First-principles data

hexagonal Mo$_{2}$PtSe$_{2}$Te$_{4}$ (space group P$\bar{6}$m2), (0001) in-plane biaxial strain of -2% / LDA / average DOS within approximately ±0.2 eV of the Fermi level 0.379 states/eV per atom